{"formula": "Cs₂Zr(IO₃)₆", "sg": "R3̄, #148", "case": "T = 300 K", "xc": "r²SCAN", "frequency below which phonons contribute 50% of κL in 100 nm grains [cm^-1]": 35, "frequency below which phonons contribute 90% of κL in 100 nm grains [cm^-1]": 228}